Computed values

In2O3:I (Ia-3, [I] = 9.5×10²⁰ cm⁻³, 2.08% of O sites), periodic charge-neutral doping, pristine r2SCAN lattice constants, SOC not included; HSE06 on r2SCAN geometries (remark: not checked against measurements); calculated mean energy of the lowest I p level in the gap (above the valence band edge): 0.25 eV; calculated bottom of the lowest I p level in the gap (above the valence band edge): 0.23 eV; calculated top of the lowest I p level in the gap (above the valence band edge): 0.26 eV; filling of the lowest I p level in the gap: 100 %; share on I of the lowest I p level in the gap: 26 %